HfTaONSe<sub>2</sub> (P2<sub>1</sub>); HSE06, on the structure from r2SCAN+rVV10; ε<sub>∞</sub> (HSE06) 9.32
GaAlTeO<sub>6</sub> (P4<sub>2</sub>nm); DFT-r2SCAN; ρ 5.92 g/cm3; energy relative to the most stable decomposition products 3 meV/atom; cohesive energy 4.88 eV/atom
CsTaO3 (R-3), temperature: 300; Boltzmann equation in PET-MAD, on a structure that the potential relaxed and DFT didn't; direction-averaged lattice thermal conductivity at 300 K from the phonon BTE with a machine-learning interatomic potential 2.45 W/m·K; largest principal value of the lattice thermal conductivity tensor at 300 K (machine learning interatomic potential, phonon BTE) 3.17 W/m·K; lattice thermal conductivity along the least conductive direction at 300 K (BTE, machine-learned potential) 1.02 W/m·K; highest-to-lowest directional ratio of lattice thermal conductivity κ<sub>l</sub> at 300 K obtained by solving the BTE with a machine learning potential (MLP) 3.11; direction-averaged LTC in the isotopically pure limit at 300 K (MLP-based phonon BTE) 2.46 W/m·K; mean relative phonon linewidth at 300 K (BTE, machine-learning potential) 3.01 %
Fe<sub>2</sub>TaO<sub>5</sub> (P-1); HSE06, on the structure from r2SCAN+U, of the electrons alone, at long wavelengths; refractive index (RI) 2.261; linear birefringence 0.155
Hf<sub>3</sub>Be<sub>4</sub>C<sub>5</sub> (R-3m); DFT-r2SCAN; ΔE<sub>f</sub> -0.6 eV/atom
Ag2HgSiSe3S (Cm); HSE06+D3; volume 24 Å³/atom
(112) Ba<sub>3</sub>AlO<sub>4</sub>F surface (I4/mcm); DFT-r2SCAN; surface energy σ 0.7 J/m2
Nb<sub>4</sub>CAs<sub>3</sub> (P6<sub>3</sub>/mmc), spin-orbit: if heavy; DFT-r2SCAN; electron-phonon-coupling-weighted log-average phonon energy 25.5 meV; λ × mean-squared phonon energy from r2SCAN (SOC correction included, if any) 255 meV²
Ni<sub>3</sub>PtZn<sub>4</sub> (P4/mmm); DFT-r2SCAN; resistivity ρ at 300 K 4 μΩ·cm
Fe2AlGe2 (P-4c2), double counting: fixed, bands: r2scan, kelvin: 600; r2SCAN+DMFT at 600 K with a fixed double counting, paramagnetic, with an assumed rate for phonons; ρ(T = 600 K) calculated within DMFT 244 μΩ·cm
AuAlSnTe4 (I-4), temperature: 600, bands: hse06, carriers: holes, doping: 19; strained cells' stresses (r2SCAN+rVV10); longitudinal modulus C<sub>L</sub> as entered in AMSET 56 GPa
In<sub>3</sub>S<sub>4</sub> (P-43m); DFT-r2SCAN; ρ 4.03 g/cm3; energy relative to the most stable decomposition products 138 meV/atom; cohesive energy 3.33 eV/atom; DOS(E<sub>F</sub>) 0.34 per eV per atom
Ni2Al (Fm-3m), (211) surface, no spin; DFT-PBEsol; surface energy σ 0.4 J/m2
Mg<sub>2</sub>Mn(CN<sub>2</sub>)<sub>3</sub> (P6<sub>3</sub>/mcm); DFT-r2SCAN; ΔE<sub>f</sub> -0.6 eV/atom
Ta<sub>5</sub>As<sub>4</sub> (I4/m), spin-orbit: if heavy; Eliashberg theory (on r2SCAN's linear response, with PBEsol's spin-orbit correction); r2SCAN-based isotropic Migdal–Eliashberg critical temperature corrected for spin-orbit interaction where applicable 0.0 K; T<sub>c</sub> (anisotropic Eliashberg, r2SCAN, any SOC correction included) 0.0 K; electron-phonon coupling strength from r²SCAN with any correction for spin-orbit interaction 0.33; r2SCAN logarithmically averaged phonon energy ħω_log, with the spin-orbit coupling correction if any 16.3 meV; electronic heat capacity coefficient calculated with r2SCAN, after any correction for spin-orbit interaction 9.60 mJ/(mol K²); λ⟨ω²⟩ 121 meV²
In<sub>2</sub>GeO<sub>2</sub>N<sub>2</sub> (Imma); r2SCAN+rVV10; bulk modulus 186 GPa
Cu<sub>2</sub>HgSiTe<sub>4</sub> (Pmn2<sub>1</sub>), temperature: 600, bands: hse06, carriers: holes, doping: 19; r2SCAN's bands fitted to HSE06's (with spin-orbit coupling); bandgap of the input band structure (HSE06 with SOC) 0.76 eV
LiN (Pnma); r2SCAN, quasi-harmonic to first order; average linear CTE at 300 K (r2SCAN) 25.0 ×10⁻⁶ K⁻¹; average Grüneisen parameter at 300 K (r2SCAN) 1.37; constant-volume thermal pressure coefficient at 300 K from the r2SCAN functional 4.76 MPa/K
Al3AsSe3 (R3m), temperature: 300; r2SCAN+rVV10; r2SCAN Boltzmann-transport lattice thermal conductivity κ<sub>l</sub> along the best-conducting direction at 300 K 16.26 W/m·K; mean κ<sub>lat</sub> at 300 K with no phonon–isotope scattering (r2SCAN phonon BTE) 15.70 W/m·K; 4ph scattering rate Γ<sub>4ph</sub> normalised by the total rate for heat-carrying modes at 300 K (BTE with r2SCAN force constants) 5.7 %; phonon mean free path at 50% cumulative lattice thermal conductivity at 300 K (BTE, r2SCAN) 105.1 nm; κ<sub>L</sub> along a at 300 K (BTE, r2SCAN) 14.26 W/m·K; lattice thermal conductivity along the b axis at 300 K (BTE, r2SCAN) 14.26 W/m·K
Ag<sub>2</sub>BeGeS<sub>4</sub> (I-4); DFT-HSE06; calculated bandgap energy 2.7 eV
Li<sub>3</sub>MgPd<sub>4</sub>Be<sub>16</sub> (P-43m); DFT-r2SCAN; shear modulus 96 GPa; Young modulus 227 GPa
Cu<sub>2</sub>SiTe<sub>3</sub> (Cc); r2SCAN+rVV10; κ<sub>L</sub> along a at 300 K (BTE, r2SCAN) 7.23 W/m·K; lattice thermal conductivity along the b axis at 300 K (BTE, r2SCAN) 6.78 W/m·K; r2SCAN BTE lattice thermal conductivity along c at 300 K 7.03 W/m·K; phonon mean free path at 50% cumulative lattice thermal conductivity at 300 K (BTE, r2SCAN) 152.4 nm; mean κ<sub>lat</sub> at 300 K with no phonon–isotope scattering (r2SCAN phonon BTE) 7.10 W/m·K; 4ph scattering rate Γ<sub>4ph</sub> normalised by the total rate for heat-carrying modes at 300 K (BTE with r2SCAN force constants) 12.7 %
Mg4NiO5 (I4/mmm), temperature: 300; Boltzmann equation in r2SCAN+U; r2SCAN+U BTE mode-averaged phonon linewidth normalized by frequency at 300 K 0.90 %; relative contribution of phonon coherences to the lattice thermal conductivity at 300 K (BTE, r2SCAN+U) 2.00 %
TiVTc<sub>4</sub> (P4/mmm); DFT-PBEsol; bulk modulus 273 GPa
K<sub>2</sub>SrBeI<sub>4</sub>Br<sub>2</sub> (C2/c); DFT-r2SCAN; volume 42 Å³/atom
Sc7B8O3 (P-3m1); DFT-r2SCAN; ρ 4.00 g/cm3; energy relative to the most stable decomposition products 13 meV/atom; cohesive energy 6.49 eV/atom; DOS(E<sub>F</sub>) 0.27 per eV per atom
Cu<sub>6</sub>MnTaS<sub>8</sub> (P-4m2); DFT-r2SCAN; calculated bandgap energy 0.6 eV
Ba2SiS4 (Pnma); r2SCAN+rVV10; bulk modulus 42 GPa
YF2 (I4/mmm); DFT-r2SCAN; ρ 5.05 g/cm3; energy relative to the most stable decomposition products 359 meV/atom; cohesive energy 5.59 eV/atom; DOS(E<sub>F</sub>) 0.26 per eV per atom
open-framework Si (Si24); DFT-r2SCAN; hole effective mass in the heaviest direction 0.61 m0; splitting between the top two valence bands at the VBM 0.36 eV; minimum energy spacing between the highest and second-highest valence bands near the band edge 0.00 eV; energy separation between the VBM and the opposite-spin valence band edge 0.00 eV; vs experimental value: Si (Fd-3m): hole mass 0.537 m_e
ζ-Nb<sub>4</sub>C<sub>3</sub>, spin-orbit: if heavy; DFT-r2SCAN; r2SCAN resistivity of a square wire of width 8 nm at 300 K, including any spin-orbit correction 43.7 μΩ·cm
BaRu<sub>2</sub>O<sub>6</sub> (P-31m); DFT-r2SCAN; largest local moment 1.39 μB; saturation magnetisation μ_0M_s 0.00 T; energetic preference for ferromagnetism over the lowest-lying alternative ordering -249 meV per magnetic atom